DFT results

At the DFT (PBEsol) level, the (010) facet of platinum palladium silicide (PtPdSi) (Amm2, orthorhombic) (9.3 Å thin film) (remark: doubtful: the cells may differ in a second way, such as a distortion that only some of them made, so their differences needn't come from the stated change) shows a surface energy of 2.07 J/m2.

At the DFT (PBEsol) level, Co2Na3O6Sb (C2/m, monoclinic) (remark: without LO-TO splitting) shows a highest zone-center phonon of 580 cm-1.